Calculated properties

Formula, Space group, lab value, Method, Result
BiCuS2, Pnma, density 6.38 g/cm³ (emplectite), r2SCAN+D4, theoretical density 6.46 g/cm³; ΔE vs. competing phases -4 meV atom⁻¹
ZrCo6Ga6, Immm, -, r2SCAN, theoretical density 8.26 g/cm³; ΔE vs. competing phases -10 meV atom⁻¹; cohesive energy (E_coh) 4.22 eV atom⁻¹; density of states at the Fermi level 0.25 per eV per atom
KPbVO4, P-3m1, -, r2SCAN, theoretical density 5.26 g/cm³; ΔE vs. competing phases 73 meV atom⁻¹; cohesive energy (E_coh) 4.97 eV atom⁻¹
Li2MnSiS4, I-4, -, r2SCAN, theoretical density 2.33 g/cm³; ΔE vs. competing phases 6 meV atom⁻¹; cohesive energy (E_coh) 4.06 eV atom⁻¹
Sc3CoRuGa4, P-6, -, r2SCAN, theoretical density 6.47 g/cm³; ΔE vs. competing phases 27 meV atom⁻¹; cohesive energy (E_coh) 4.45 eV atom⁻¹; density of states at the Fermi level 0.48 per eV per atom
FeVMoO7, Pmn21, -, r2SCAN+U, theoretical density 2.92 g/cm³; ΔE vs. competing phases 18 meV atom⁻¹
Mg3TeSeS, P21, -, r2SCAN+rVV10, theoretical density 3.20 g/cm³; ΔE vs. competing phases 37 meV atom⁻¹; cohesive energy (E_coh) 3.65 eV atom⁻¹
CaFe3Tc4O12, Im-3, -, r2SCAN, theoretical density 6.05 g/cm³; ΔE vs. competing phases 105 meV atom⁻¹; cohesive energy (E_coh) 5.46 eV atom⁻¹
CsMg4Sn2, R-3m, -, r2SCAN, theoretical density 3.57 g/cm³; ΔE vs. competing phases 38 meV atom⁻¹; cohesive energy (E_coh) 2.22 eV atom⁻¹; density of states at the Fermi level 0.29 per eV per atom
Ti3Mo2Mn10Al5, C2/m, -, r2SCAN, theoretical density 5.91 g/cm³; ΔE vs. competing phases 17 meV atom⁻¹; cohesive energy (E_coh) 4.02 eV atom⁻¹; density of states at the Fermi level 0.78 per eV per atom
CuTaO3, R-3c, -, r2SCAN, theoretical density 8.83 g/cm³; ΔE vs. competing phases 80 meV atom⁻¹; cohesive energy (E_coh) 6.28 eV atom⁻¹
EuTiO3Cl, C2/m, -, r2SCAN, theoretical density 5.09 g/cm³; ΔE vs. competing phases -10 meV atom⁻¹; cohesive energy (E_coh) 5.91 eV atom⁻¹
RbBaAlF6, P63mc, -, r2SCAN+rVV10, theoretical density 4.67 g/cm³; ΔE vs. competing phases -4 meV atom⁻¹; cohesive energy (E_coh) 5.25 eV atom⁻¹
LiTlHgSe2, I-4m2, -, r2SCAN+rVV10, theoretical density 7.61 g/cm³; ΔE vs. competing phases 32 meV atom⁻¹; cohesive energy (E_coh) 2.66 eV atom⁻¹
Co7O12, R-3, -, r2SCAN+rVV10, theoretical density 6.34 g/cm³; ΔE vs. competing phases 31 meV atom⁻¹; cohesive energy (E_coh) 4.89 eV atom⁻¹; density of states at the Fermi level 0.05 per eV per atom
Mn3Zn3GeAs2, Amm2, -, r2SCAN, theoretical density 6.42 g/cm³; ΔE vs. competing phases 195 meV atom⁻¹; cohesive energy (E_coh) 2.68 eV atom⁻¹; density of states at the Fermi level 0.38 per eV per atom